Simulation summary

Q: What does HSE06+D3(BJ) give for As_Te (site 2 of 3) in 1T'-TaTe2 [C2/m, #12] (1/18 substitution) (remark: doubtful: the cells may differ in a second way, such as a distortion that only some of them made, so their differences needn't come from the stated change)?
A: The substitution energy E_sub is 0.79 eV.

Task: estimate the DFT-PBEsol result for Bi substituting for Se (site 2 of 8) in V9Se8 [P1] (1 in 16).
Answer: substitution energy E_sub 2.33 eV

Task: estimate the DFT-PBEsol result for Br substituting for Cl (2-fold site) in KMnCl3 [I4/mcm] (1 in 24).
Answer: substitution energy E_sub 0.39 eV

Task: estimate the PET-OMat-S (machine-learned potential) result for P_As in tetragonal BaRh2SnAs [I4mm, #107] (1/5 substitution).
Answer: substitution energy E_sub -0.58 eV

Task: estimate the DFT (r2SCAN) result for Sb_Pb in cubic PbHg3Te4 [P-43m, #215] (1/4 substitution) (remark: doubtful).
Answer: substitution energy E_sub 1.20 eV

Q: What does DFT (LDA) give for Cd_Ga in tetragonal La2Ag3GaAl4 [P-4m2, #115] (1/4 substitution) (remark: doubtful: it includes the strain energy of another functional's geometry)?
A: The substitution energy E_sub is 0.51 eV.

Q: What does hybrid DFT (HSE06) give for Pb_In (next to 1 P and 3 Sb) in monoclinic ordered In0.5Ga0.5P0.5Sb0.5 [Cm, #8] (1/9 substitution) (remark: doubtful: it includes the strain energy of another functional's geometry)?
A: The substitution energy E_sub is 1.55 eV.

Task: estimate the DFT (r2SCAN) result for Ge_Si in hexagonal WSi2 (1/18 substitution).
Answer: substitution energy E_sub 0.85 eV

Task: estimate the DFT (LDA) result for Si_P (site 4 of 8) in rhombohedral ordered In0.75Ga0.25P [R3m, #160] (1/24 substitution) (remark: doubtful: it includes the strain energy of another functional's geometry).
Answer: substitution energy E_sub 1.70 eV

Task: estimate the hybrid DFT (HSE06) result for Ca substituting for Ba in BaCoSi2 [Pmmn] (1 in 8) (remark: doubtful: it includes the strain energy of another functional's geometry).
Answer: substitution energy E_sub 0.20 eV

Task: estimate the PET-MAD-S 1.6 (machine-learned potential) result for Ga_Sn in tetragonal La9ScSn2 [P4/mmm, #123] (1/4 substitution) (remark: doubtful: it relaxed to a cell whose proportions differ from the given one's by over 8%).
Answer: substitution energy E_sub 0.94 eV

Q: What does r2SCAN+rVV10 give for Au_Cu in trigonal Pt7Cu2 [P-31m, #162] (1/6 substitution) (remark: doubtful: it includes the strain energy of another functional's geometry)?
A: The substitution energy E_sub is 0.65 eV.

Task: estimate the OFR2 result for Mg substituting for Ti in L12 TiPt3 [Pm-3m] (1 in 8) (remark: doubtful: it includes the strain energy of another functional's geometry).
Answer: substitution energy E_sub 0.10 eV

Q: What does SevenNet-l3i5 (machine-learned potential) give for Mg_Ca in rhombohedral CaPtF6 [R-3, #148] (1/4 substitution)?
A: The substitution energy E_sub is 1.69 eV.

Task: estimate the r2SCAN+D3(BJ) result for Cs_Ba in cubic Ba3GeO5 [P-43m, #215] (1/12 substitution).
Answer: substitution energy E_sub 3.74 eV

Q: What does DFT (r2SCAN) give for Mg_Na in orthorhombic NaC [Immm, #71] (1/16 substitution)?
A: The substitution energy E_sub is 1.11 eV.

Task: estimate the MACE-MPA-0 (machine-learned potential) result for Pb_Ga in cubic RhCoZnGa [F-43m, #216] (1/8 substitution).
Answer: substitution energy E_sub 2.10 eV

Task: estimate the DFT (r2SCAN) result for Ga_Co (site 3 of 3) in tetragonal Mn3Co4Pt [P-4m2, #115] (1/16 substitution) (remark: doubtful: the run may have ended in a false, metastable or unconverged electronic or spin state).
Answer: substitution energy E_sub -0.53 eV

Task: estimate the r2SCAN+D3(BJ)+SOC result for Ba_Mg (12-fold site) in orthorhombic MgB7 [Imma, #74] (1/4 substitution).
Answer: substitution energy E_sub 7.99 eV

Task: estimate the DFT-PBEsol result for Sb_Bi in tetragonal LiBi [P4/mmm, #123] (1/16 substitution).
Answer: substitution energy E_sub 0.00 eV

Q: What does HSE06+D3(BJ) give for Nb_Si in CdI2-type SiS2 (1/9 substitution) (remark: doubtful: it includes the strain energy of another functional's geometry)?
A: The substitution energy E_sub is 0.23 eV.

Task: estimate the TM result for Si_P (site 6 of 7) in monoclinic ordered Ga0.5Al0.5P0.875As0.125 [Cm, #8] (1/21 substitution) (remark: doubtful: it includes the strain energy of another functional's geometry).
Answer: substitution energy E_sub 2.44 eV

Q: What does rev-vdW-DF2 give for Mg_Pt in L12 Pt3Ag [Pm-3m, #221] (1/24 substitution) (remark: doubtful: it includes the strain energy of another functional's geometry)?
A: The substitution energy E_sub is -1.67 eV.

Q: What does WC give for Si_O in γ-Mg2GeO4 (1/32 substitution) (remark: doubtful: it includes the strain energy of another functional's geometry)?
A: The substitution energy E_sub is 9.35 eV.

Q: What does MACE-MPA-0+D3(BJ) (machine-learned potential) give for Bi_Hf in monoclinic ordered Hf0.5Zr0.25Ti0.25Se2 [C2/m, #12] (1/8 substitution)?
A: The substitution energy E_sub is 3.93 eV.

Q: What does DFT (r2SCAN) give for Al substituting for B in CuBS2 [I-42d] (1 in 10)?
A: The substitution energy E_sub is -1.64 eV.

Task: estimate the DFT-PBEsol result for Hf_Pd in cubic PdSe2 [Pa-3, #205] (1/8 substitution).
Answer: substitution energy E_sub -1.36 eV

Task: estimate the DFT-PBEsol result for Hg_Al in orthorhombic LiAlSi2O6 [C222, #21] (1/4 substitution).
Answer: substitution energy E_sub 9.19 eV

Q: What does r2SCAN+D4+SOC give for In substituting for Ag in CaAg2Zn2 [I4/mmm] (1 in 10)?
A: The substitution energy E_sub is -0.33 eV.

Q: What does r2SCAN+D3(BJ) give for S_P (4-fold site) in hexagonal Ca2AgZn2P3 [P63/mmc, #194] (1/18 substitution)?
A: The substitution energy E_sub is -0.28 eV.

Task: estimate the DFT (r2SCAN) result for Ga substituting for Hg in Na2HgSnSe4 [I-4] (1 in 4).
Answer: substitution energy E_sub -0.31 eV

Task: estimate the r2SCAN+rVV10 result for Al_Ge in monoclinic CoGeO3 [C2/c, #15] (1/8 substitution).
Answer: substitution energy E_sub -3.38 eV